Computed values

Q: What does r²SCAN give for Ag2Ga13 (R-3m)?
A: The plasma energy is 5.33 eV, the r.m.s. Fermi speed is 8.07 ×10⁵ m/s, the ρ_0λ product is 14.9 ×10⁻¹⁶ Ω m², the ħω_p,min is 4.13 eV, the plasma frequency along the direction where it is highest is 5.84 eV and the ρλ along the most favorable axis is 12.7 ×10⁻¹⁶ Ω m².

Task: estimate the r²SCAN result for TiPtAl (P63/mmc).
Answer: plasma energy 3.12 eV, r.m.s. Fermi speed 3.99 ×10⁵ m/s, ρ_0λ product 21.6 ×10⁻¹⁶ Ω m², ħω_p,min 3.03 eV, plasma frequency along the direction where it is highest 3.30 eV and ρλ along the most favorable axis 19.3 ×10⁻¹⁶ Ω m²

Q: What does r²SCAN give for ZrAu5 (P-62m)?
A: The plasma energy is 5.15 eV, the r.m.s. Fermi speed is 5.14 ×10⁵ m/s, the ρ_0λ product is 11.3 ×10⁻¹⁶ Ω m², the ħω_p,min is 5.12 eV, the plasma frequency along the direction where it is highest is 5.20 eV and the ρλ along the most favorable axis is 10.3 ×10⁻¹⁶ Ω m².

Task: estimate the r²SCAN result for C15 EuPt2.
Answer: plasma energy 4.10 eV, r.m.s. Fermi speed 3.62 ×10⁵ m/s, ρ_0λ product 11.9 ×10⁻¹⁶ Ω m² and spin polarization of the current -8 %

Task: estimate the r²SCAN result for YMg3Ni2 (C2/m).
Answer: plasma energy 3.32 eV, r.m.s. Fermi speed 4.03 ×10⁵ m/s, ρ_0λ product 19.2 ×10⁻¹⁶ Ω m², ħω_p,min 2.96 eV, plasma frequency along the direction where it is highest 3.59 eV and ρλ along the most favorable axis 16.8 ×10⁻¹⁶ Ω m²

Task: estimate the r²SCAN result for NiPt6Sb (Fmmm).
Answer: plasma energy 4.34 eV, r.m.s. Fermi speed 3.54 ×10⁵ m/s, ρ_0λ product 11.3 ×10⁻¹⁶ Ω m², ħω_p,min 3.76 eV, plasma frequency along the direction where it is highest 4.76 eV and ρλ along the most favorable axis 9.13 ×10⁻¹⁶ Ω m²

Task: estimate the r²SCAN result for CaAu2Ge (Cmcm).
Answer: plasma energy 3.70 eV, r.m.s. Fermi speed 5.69 ×10⁵ m/s, ρ_0λ product 21.8 ×10⁻¹⁶ Ω m², ħω_p,min 3.14 eV, plasma frequency along the direction where it is highest 4.15 eV and ρλ along the most favorable axis 17.6 ×10⁻¹⁶ Ω m²

Q: What does r²SCAN give for YbNi4B (P6/mmm)?
A: The plasma energy is 2.47 eV, the r.m.s. Fermi speed is 1.44 ×10⁵ m/s, the ρ_0λ product is 17.1 ×10⁻¹⁶ Ω m², the ħω_p,min is 1.98 eV, the plasma frequency along the direction where it is highest is 3.24 eV and the ρλ along the most favorable axis is 10.6 ×10⁻¹⁶ Ω m².

Task: estimate the r2SCAN+rVV10 result for Sr2CuAsP (Pmmn).
Answer: plasma energy 2.58 eV, r.m.s. Fermi speed 4.53 ×10⁵ m/s, ρ_0λ product 34.5 ×10⁻¹⁶ Ω m², ħω_p,min 0.87 eV, plasma frequency along the direction where it is highest 3.83 eV and ρλ along the most favorable axis 16.1 ×10⁻¹⁶ Ω m²

Task: estimate the r²SCAN result for Y5ZrCu4 (P4/mmm).
Answer: plasma energy 3.40 eV, r.m.s. Fermi speed 4.03 ×10⁵ m/s, ρ_0λ product 17.9 ×10⁻¹⁶ Ω m², ħω_p,min 2.65 eV, plasma frequency along the direction where it is highest 3.72 eV and ρλ along the most favorable axis 15.1 ×10⁻¹⁶ Ω m²

Task: estimate the r²SCAN result for Sc2V4Si5 (Ibam).
Answer: plasma energy 1.02 eV, r.m.s. Fermi speed 1.84 ×10⁵ m/s, ρ_0λ product 95.8 ×10⁻¹⁶ Ω m², ħω_p,min 0.57 eV, plasma frequency along the direction where it is highest 1.31 eV and ρλ along the most favorable axis 61.7 ×10⁻¹⁶ Ω m²

Q: What does r²SCAN give for Sc4PdGa (Cm)?
A: The plasma energy is 2.24 eV, the r.m.s. Fermi speed is 2.33 ×10⁵ m/s, the ρ_0λ product is 26.6 ×10⁻¹⁶ Ω m², the ħω_p,min is 1.12 eV, the plasma frequency along the direction where it is highest is 3.36 eV and the ρλ along the most favorable axis is 13.6 ×10⁻¹⁶ Ω m².

Task: estimate the r²SCAN result for ZnGa (Cmcm).
Answer: plasma energy 9.11 eV, r.m.s. Fermi speed 13.8 ×10⁵ m/s, ρ_0λ product 8.67 ×10⁻¹⁶ Ω m², ħω_p,min 8.14 eV, plasma frequency along the direction where it is highest 10.56 eV and ρλ along the most favorable axis 6.96 ×10⁻¹⁶ Ω m²

Task: estimate the r²SCAN result for La2Co4Ge3Sb (P4mm).
Answer: plasma energy 2.66 eV, r.m.s. Fermi speed 3.12 ×10⁵ m/s, ρ_0λ product 22.7 ×10⁻¹⁶ Ω m², ħω_p,min 2.44 eV, plasma frequency along the direction where it is highest 3.04 eV and ρλ along the most favorable axis 18.2 ×10⁻¹⁶ Ω m²

Task: estimate the r²SCAN result for SrLaPd2 (Amm2).
Answer: plasma energy 3.95 eV, r.m.s. Fermi speed 5.09 ×10⁵ m/s, ρ_0λ product 16.6 ×10⁻¹⁶ Ω m², ħω_p,min 3.40 eV, plasma frequency along the direction where it is highest 4.38 eV and ρλ along the most favorable axis 13.9 ×10⁻¹⁶ Ω m²

Q: What does r²SCAN give for Mg4PdAg3 (P4/mmm)?
A: The plasma energy is 7.59 eV, the r.m.s. Fermi speed is 11.4 ×10⁵ m/s, the ρ_0λ product is 10.1 ×10⁻¹⁶ Ω m², the ħω_p,min is 6.86 eV, the plasma frequency along the direction where it is highest is 7.93 eV and the ρλ along the most favorable axis is 9.24 ×10⁻¹⁶ Ω m².

Q: What does r²SCAN give for MgRh6As4 (P-6m2)?
A: The plasma energy is 2.70 eV, the r.m.s. Fermi speed is 3.09 ×10⁵ m/s, the ρ_0λ product is 22.9 ×10⁻¹⁶ Ω m², the ħω_p,min is 2.65 eV, the plasma frequency along the direction where it is highest is 2.80 eV and the ρλ along the most favorable axis is 21.9 ×10⁻¹⁶ Ω m².

Q: What does r²SCAN give for tetragonal SnP?
A: The plasma energy is 7.41 eV, the r.m.s. Fermi speed is 13.9 ×10⁵ m/s, the ρ_0λ product is 12.7 ×10⁻¹⁶ Ω m², the ħω_p,min is 2.88 eV, the plasma frequency along the direction where it is highest is 8.85 eV and the ρλ along the most favorable axis is 8.98 ×10⁻¹⁶ Ω m².

Q: What does r²SCAN give for Ag6In2Sn (P-1)?
A: The plasma energy is 5.88 eV, the r.m.s. Fermi speed is 10.0 ×10⁵ m/s, the ρ_0λ product is 15.1 ×10⁻¹⁶ Ω m², the ħω_p,min is 5.44 eV, the plasma frequency along the direction where it is highest is 6.49 eV and the ρλ along the most favorable axis is 12.9 ×10⁻¹⁶ Ω m².

Q: What does r²SCAN give for Y2RuIr3Si4 (P-4m2)?
A: The plasma energy is 4.20 eV, the r.m.s. Fermi speed is 5.15 ×10⁵ m/s, the ρ_0λ product is 15.4 ×10⁻¹⁶ Ω m², the ħω_p,min is 2.12 eV, the plasma frequency along the direction where it is highest is 4.92 eV and the ρλ along the most favorable axis is 11.3 ×10⁻¹⁶ Ω m².

Q: What does r²SCAN give for Ba6Pt2N (P21/c)?
A: The plasma energy is 1.53 eV, the r.m.s. Fermi speed is 2.13 ×10⁵ m/s, the ρ_0λ product is 47.9 ×10⁻¹⁶ Ω m², the ħω_p,min is 1.39 eV, the plasma frequency along the direction where it is highest is 1.64 eV and the ρλ along the most favorable axis is 42.0 ×10⁻¹⁶ Ω m².

Q: What does r²SCAN give for YMnRuC2 (I-4m2)?
A: The plasma energy is 3.92 eV, the r.m.s. Fermi speed is 4.24 ×10⁵ m/s, the ρ_0λ product is 15.1 ×10⁻¹⁶ Ω m², the ħω_p,min is 2.96 eV, the plasma frequency along the direction where it is highest is 4.32 eV and the ρλ along the most favorable axis is 12.9 ×10⁻¹⁶ Ω m².

Task: estimate the r²SCAN result for Sr2MgPt4As3 (P-4m2).
Answer: plasma energy 3.87 eV, r.m.s. Fermi speed 4.87 ×10⁵ m/s, ρ_0λ product 16.9 ×10⁻¹⁶ Ω m², ħω_p,min 3.42 eV, plasma frequency along the direction where it is highest 4.07 eV and ρλ along the most favorable axis 15.0 ×10⁻¹⁶ Ω m²

Task: estimate the r²SCAN result for Nb6C2N (P-3m1).
Answer: plasma energy 2.32 eV, r.m.s. Fermi speed 2.95 ×10⁵ m/s, ρ_0λ product 29.5 ×10⁻¹⁶ Ω m², ħω_p,min 1.89 eV, plasma frequency along the direction where it is highest 3.01 eV and ρλ along the most favorable axis 18.6 ×10⁻¹⁶ Ω m²

Task: estimate the r²SCAN result for Ta6NiRh (Pm-3).
Answer: plasma energy 2.78 eV, r.m.s. Fermi speed 2.71 ×10⁵ m/s and ρ_0λ product 20.3 ×10⁻¹⁶ Ω m²

Task: estimate the r²SCAN result for Sr2ScPd4Sn3 (P-4m2).
Answer: plasma energy 3.42 eV, r.m.s. Fermi speed 4.81 ×10⁵ m/s, ρ_0λ product 20.9 ×10⁻¹⁶ Ω m², ħω_p,min 2.07 eV, plasma frequency along the direction where it is highest 3.92 eV and ρλ along the most favorable axis 16.0 ×10⁻¹⁶ Ω m²

Q: What does r²SCAN give for VWP4 (Cm)?
A: The plasma energy is 2.70 eV, the r.m.s. Fermi speed is 3.56 ×10⁵ m/s, the ρ_0λ product is 26.2 ×10⁻¹⁶ Ω m², the ħω_p,min is 1.92 eV, the plasma frequency along the direction where it is highest is 3.67 eV and the ρλ along the most favorable axis is 15.9 ×10⁻¹⁶ Ω m².

Q: What does r²SCAN give for Cr2MnSi6 (C222)?
A: The plasma energy is 1.03 eV, the r.m.s. Fermi speed is 1.31 ×10⁵ m/s, the ρ_0λ product is 64.6 ×10⁻¹⁶ Ω m², the ħω_p,min is 0.77 eV, the plasma frequency along the direction where it is highest is 1.17 eV and the ρλ along the most favorable axis is 51.1 ×10⁻¹⁶ Ω m².

Task: estimate the r²SCAN result for Cr12P7 (P-6).
Answer: plasma energy 1.40 eV, r.m.s. Fermi speed 1.45 ×10⁵ m/s, ρ_0λ product 40.3 ×10⁻¹⁶ Ω m², ħω_p,min 1.22 eV, plasma frequency along the direction where it is highest 1.69 eV and ρλ along the most favorable axis 30.1 ×10⁻¹⁶ Ω m²

Q: What does r²SCAN give for La2ScIn (P21/m)?
A: The plasma energy is 1.44 eV, the r.m.s. Fermi speed is 1.84 ×10⁵ m/s, the ρ_0λ product is 47.2 ×10⁻¹⁶ Ω m², the ħω_p,min is 1.14 eV, the plasma frequency along the direction where it is highest is 1.82 eV and the ρλ along the most favorable axis is 31.4 ×10⁻¹⁶ Ω m².

Task: estimate the r²SCAN result for MgPd2Zn2 (C2/m).
Answer: plasma energy 6.40 eV, r.m.s. Fermi speed 10.1 ×10⁵ m/s, ρ_0λ product 12.5 ×10⁻¹⁶ Ω m², ħω_p,min 5.09 eV, plasma frequency along the direction where it is highest 7.04 eV and ρλ along the most favorable axis 10.7 ×10⁻¹⁶ Ω m²

Task: estimate the r²SCAN result for LiGdAu2 (P63/mmc).
Answer: plasma energy 3.93 eV, r.m.s. Fermi speed 4.90 ×10⁵ m/s, ρ_0λ product 16.9 ×10⁻¹⁶ Ω m², ħω_p,min 3.58 eV, plasma frequency along the direction where it is highest 4.55 eV and ρλ along the most favorable axis 12.6 ×10⁻¹⁶ Ω m²